Simulation summary

| crystal | space group | system | method | E_vac − E_VBM [eV] |
|---|---|---|---|---|
| HgCdTe2 | I-42d | (110) surface | r2SCAN+rVV10 | 5.28 |